Calculated properties

| Formula | Symmetry | Case | Theory | Mean transverse strain [%] |
|---|---|---|---|---|
| tetradymite-type Sb2SeTe2 | R-3m | +1.2% uniaxial strain along [0001] | PBE+D3(BJ) | -0.311 |